## the reaction WI3* → WI2* + I* on Si-terminated tetragonal WSi2(112)
rev-vdW-DF2 results
remark: this method missed its lab check
forward activation barrier from the adsorbed reactant: 0.06 eV

## gas-phase reaction ZnEt2(NCMe) → ZnEt2 + MeCN, NCMe: acetonitrile
PBE0-D3(BJ) results
remark: a ligand is only loosely held
R(Zn-N_LG) in the reactant, LG = leaving group: 2.587 Å
total Wiberg-Mayer bond order to the dissociating ligand: 0.04
Bader fragment charge of the leaving ligand before dissociation: 0.03 e
vertical bond dissociation energy, electronic energy only: 26 kJ/mol

## substitutional defect As_Se in an unsupported 2H-MoSe₂ sheet one monolayer thick
HSE06 hybrid DFT results
remark: such sites, shapes and spins missed their lab check
nearest-neighbour As–Mo distance in charge state -1: 2.54 Å
Bader partial charge on the As atom, cell charge -1: -0.34 e

## Σ3 (11-1)/(-1-15)[1-10] asymmetric tilt grain boundary in L12 Al3Sc
r2SCAN meta-GGA results
shortest Al–Al interatomic distance: 2.73 Å
shortest aluminum-scandium distance: 2.77 Å
shortest Sc–Sc interatomic distance: 3.04 Å

## β-trisilicon tetranitride, interstitial Fe atom, charge +2, spin 2, about Ci symmetry, nucleus: N with 3 Si at 1.76 to 1.78 Å and 1 Fe at 2.38 Å, 2.38 Å from the atom with the most spin, mean of 6 alike
HSE06 hybrid DFT results
smallest-magnitude principal value of the ¹⁴N hyperfine tensor: 1.64 MHz
¹⁴N principal hyperfine coupling constant (middle by magnitude): 1.74 MHz
¹⁴N HFC tensor principal value of greatest magnitude: 4.07 MHz
core-polarization contribution to the ¹⁴N isotropic hyperfine coupling constant: -0.43 MHz

## Mo2N [I41/amd], free-standing 0.46 nm diameter [100] nanowire, 6 atoms per repeat, as Mo4N2
PBEsol + non-self-consistent spin-orbit coupling on rescaled r2SCAN geometries results
remark: run without spin, though it may be magnetic
DOS at EF: 1.23 states/(eV atom)

## gas-phase ion-pair formation e⁻ + TiCl(NMe2) → TiCl⁺ + NMe2⁻ + e⁻
ωB97M-V//ωB97X-D3(BJ) results
remark: not checked against measurements; unsure, as CCSD(T) disagrees
Eth (thermochemical, 0 K): 9.94 eV

## dissociation step *CCHCH(O)CCC → *CCCCHO + *CHC on the (10-11) facet of Ru
harmonic transition-state theory on optB88-vdW//rev-vdW-DF2 results
remark: the same calculation in rev-vdW-DF2 missed its lab check on barriers
decadic logarithm of the forward rate coefficient in s⁻¹ at 200 °C: 6.5
decadic logarithm of the forward rate coefficient in s⁻¹ at 300 °C: 7.7
decadic logarithm of the forward rate coefficient in s⁻¹ at 400 °C: 8.6
log10 of the reverse rate constant in s⁻¹ at 300 °C, per site at unit coverages: 0.6